With PBEsol ΔSCF on r2SCAN+rVV10 geometries, we obtain for a surface Co atom (bonded to 9 Co, and to C of the adsorbate; 0.1 Å above the adsorbate-free surface's top heavy atom; one of 3 alike) beside the adsorbed product of the step GaMe3 → GaMe2* + Me* on uncovered (0001) face of cobalt (θ = 1.19 nm⁻²) (remark: its lab check passed, but had no case like this; the product may have lower forms; about the mean of a spin-split line) a Co 2p3/2 binding energy shift relative to the substrate peak of -0.15 eV. Calculations on a surface Co atom (bonded to 7 Si, and to W of the adsorbate; 0.3 Å below the adsorbate-free surface's top heavy atom) beside reacted WCl6 (split into Cl5W (on Co and Si) and Cl (on Si)) on clean CoSi2(111) surface with Si–Co–Si trilayer termination (θ = 0.91 nm⁻²) with RPBE ΔSCF on r2SCAN+rVV10 geometries (remark: its lab check passed, but had no case like this; other products may be lower) yield a Co 2p3/2 binding energy shift relative to the substrate peak of 0.28 eV.